Simulation summary

## tantalum disulfide (TaS2), N_S in a sheet, doped with 4.17% nitrogen
GGA-PBEsol results
work function: 5.16 eV

## GeIrZn2, (0001) film, thickness t ≈ 8 Å (ordered-cell indices), Hg substitution at the outermost Zn sites
r²SCAN results
work function: 5.22 eV

## CaPdAgSi2 in I-4m2, (100) surface, 8.4 Å film
r2SCAN+D3(BJ) results
work function: 4.02 eV

## tetragonal Ga2OSc4 (1 0 0) surface in I4/mmm, #139, 4.2 Å thick layer
GGA-PBEsol results
work function: 3.05 eV

## MoS4V, sheet
N12 results
work function: 5.87 eV

## tetragonal CoCuPt (1 0 0) surface in I4mm, #107, 4.0 Å thick layer
HSE results
work function: 4.60 eV

## orthorhombic Ga3NPSb (1 0 0) surface in Imm2, #44, 7.3 Å thick layer
r2SCAN+D3(BJ)-ATM results
work function: 4.46 eV

## hexagonal Ca2HfIr3 (10-10) surface in P63/mmc, #194, 14.7 Å thick layer
r²SCAN results
work function: 3.22 eV

## orthorhombic nickel monosilicide (NiSi) in Pmmn, #59, (1 0 0) surface plane, 8.8 Å thick layer
r²SCAN results
work function: 4.85 eV
experiment: NiSi (Pnma): work function = 4.82 eV

## tetragonal CrRu2Zn (1 1 0) surface in P4/mmm, #123, 4.1 Å thick layer
GGA-PBEsol results
work function: 4.74 eV

## trigonal AgAl3Cu (11-20) surface in P-3m1, #164, 8.4 Å thick layer
optPBE-vdW results
work function: 4.56 eV

## Rh3Sn4, (100) film, about 12 Å thick, with Cu for the outermost Rh
WC results
work function: 4.08 eV

## tetragonal Ir2LaSbSn (1 0 0) surface in P4/nmm, #129, 6.6 Å thick layer
r²SCAN results
work function: 3.96 eV

## La3GeS2 in Immm, (001) surface, 6.3 Å film
HSE results
work function: 2.10 eV

## BiSb2ScSe6, neutral Vac_Sb (3-fold site) in a sheet, periodic cell with 20 atoms
r2SCAN+rVV10 results
remark: doubtful
work function: 6.02 eV

## Mo2Al in P-3m1, (10-11) surface, 4.4 Å film
GGA-PBEsol results
work function: 3.95 eV

## tetragonal titanium aluminide (TiAl) in I41/amd, #141, (0 0 1) surface plane, 10.9 Å thick layer
MS-B86bl results
work function: 4.00 eV

## tetragonal BaIn2Y (1 1 0) surface in P4/mmm, #123, 11.0 Å thick layer
GGA-PBEsol results
work function: 3.07 eV

## CaY4Rh5 in P4/mmm, (110) surface, 7.2 Å film
HSE12s results
work function: 3.65 eV

## monoclinic Pt5Rh2 (0 0 1) surface in C2/m, #12, 12.2 Å thick layer
vdW-DF3-opt2 results
work function: 5.59 eV

## BaPt2In in R-3m, (11-20) surface, 4.6 Å film
GGA-PBEsol results
work function: 3.85 eV

## rhombohedral CoCuNi2 (11-20) surface in R-3m, #166, 7.4 Å thick layer
BEEF-vdW results
work function: 4.55 eV

## cubic AlInScY (1 1 0) surface in F-43m, #216, 7.5 Å thick layer
HSE results
work function: 3.84 eV

## monoclinic AuNiSn3 (1 1 0) surface in P21/c, #14, 9.2 Å thick layer
GGA-PBEsol results
work function: 4.18 eV